Formula; Space group; System; Theory; Remark; Result
BaO2; Cmce; neutral Ba vacancy (site 1 of 2), 24-atom cell; r²SCAN; -; "total spin magnetic moment of the cell 2 μ_B; maximum site-projected spin moment 0.287 μ_B"
Cs2PoCl2Br4; I4/mmm; S_{Br} defect, substituted fraction x = 1/16; r²SCAN; -; "total spin magnetic moment of the cell 1 μ_B; maximum site-projected spin moment 0.701 μ_B"
WRh3; P63/mmc; Co_{Rh} defect, substituted fraction x = 1/18; PBEsol; doubtful; "total spin magnetic moment of the cell 0.342 μ_B; maximum site-projected spin moment 0.249 μ_B"
In5Ga2AlN8; P3m1; neutral V_{Ga} defect (site 2 of 2), simulation box of 48 atoms; BEEF-vdW; -; "total spin magnetic moment of the cell 3 μ_B; maximum site-projected spin moment 0.505 μ_B"
Na4MgSi2Se6; C2; neutral Mg_{Na} defect (site 3 of 4), simulation box of 26 atoms; r²SCAN; -; "total spin magnetic moment of the cell 1 μ_B; maximum site-projected spin moment 0.202 μ_B"
TlGeSbBr6; P312; neutral Li_{i} defect, simulation box of 27 atoms; HLE16; -; "total spin magnetic moment of the cell 1.001 μ_B; maximum site-projected spin moment 0.161 μ_B"
ordered HgS0.25Se0.75; Pmn21; P_{Se} defect (site 2 of 2), substituted fraction x = 1/12; LDA; doubtful; "total spin magnetic moment of the cell 0.138 μ_B; maximum site-projected spin moment 0.026 μ_B"
Cd2Zn3S2Se3; Imm2; In_{Zn} defect (next to 2 S and 2 Se), substituted fraction x = 1/9; r²SCAN+D4; doubtful: the moment doesn't fit the electron count, so bands are partly filled on this k-mesh; "total spin magnetic moment of the cell 0.873 μ_B; maximum site-projected spin moment 0.211 μ_B"
KGeH3; P21/m; Sb substituting for Ge, 1 in 6; r²SCAN+rVV10; -; "total spin magnetic moment of the cell 1 μ_B; maximum site-projected spin moment 0.203 μ_B"
As2SSe2; C2/m; I substituting for Se (3-fold site), 1 in 12; r²SCAN+D3(BJ); -; "total spin magnetic moment of the cell 1 μ_B; maximum site-projected spin moment 0.167 μ_B"
kesterite-type Cu2ZnSnSe4; -; Ni_{Sn} defect, substituted fraction x = 1/5; r²SCAN+rVV10; -; "total spin magnetic moment of the cell 2 μ_B; maximum site-projected spin moment 1.244 μ_B"
zincblende CdS; F-43m; Pd_{Cd} defect, substituted fraction x = 1/16; r²SCAN+rVV10; -; "total spin magnetic moment of the cell 2 μ_B; maximum site-projected spin moment 0.905 μ_B"
CsMnCl3; R3m; In substituting for Mn (site 2 of 3), 1 in 6; PBEsol; doubtful: the moment doesn't fit the electron count, so bands are partly filled on this k-mesh; "total spin magnetic moment of the cell 5.78 μ_B; maximum site-projected spin moment 4.371 μ_B"
β-V2O5; -; Sc_{V} defect (4-fold site), substituted fraction x = 1/8; MGGAC; -; "total spin magnetic moment of the cell 1.988 μ_B; maximum site-projected spin moment 0.503 μ_B"
CsZn4P2As; P4/mmm; neutral V_{As} defect, simulation box of 32 atoms; LDA; doubtful; "total spin magnetic moment of the cell 0.001 μ_B; maximum site-projected spin moment 0.000 μ_B"
USb; Fm-3m; neutral Sb_{i} defect, simulation box of 32 atoms; PBEsol; doubtful; total spin magnetic moment of the cell 41.13 μ_B
Ba4Bi2S; C2/m; neutral S vacancy, 28-atom cell; PBEsol; doubtful: the moment doesn't fit the electron count, so bands are partly filled on this k-mesh; "total spin magnetic moment of the cell 1.665 μ_B; maximum site-projected spin moment 0.050 μ_B"
2H-SnS2; P-3m1; Mn substituting for Sn, 1 in 9; OFR2; -; "total spin magnetic moment of the cell 3 μ_B; maximum site-projected spin moment 3.004 μ_B"
corundum-type In2O3; R-3c; Li_{In} defect, dopant: Li, 6.25%; PBEsol; -; "total spin magnetic moment of the cell 2 μ_B; maximum site-projected spin moment 0.183 μ_B"
NbMnPt14; P4/mmm; neutral V_{Pt} defect (site 5 of 5), simulation box of 32 atoms; HISS; doubtful; total spin magnetic moment of the cell 16.04 μ_B
CaCl2; Pbcn; Na substituting for Ca, 1 in 8; LDA; -; "total spin magnetic moment of the cell 0.903 μ_B; maximum site-projected spin moment 0.120 μ_B"
kesterite Cu2ZnGeS4; -; Ru_{Zn} defect, substituted fraction x = 1/4; r²SCAN; -; "total spin magnetic moment of the cell 2 μ_B; maximum site-projected spin moment 1.250 μ_B"
ScVF6; Fm-3m; neutral v_{Sc} defect, simulation box of 32 atoms; r²SCAN+rVV10; -; "total spin magnetic moment of the cell 5 μ_B; maximum site-projected spin moment 1.649 μ_B"
Li4Sr3Ge2N6; C2/m; C_{N} defect (5-fold site), substituted fraction x = 1/18; PBEsol+D3(BJ); -; "total spin magnetic moment of the cell 1 μ_B; maximum site-projected spin moment 0.278 μ_B"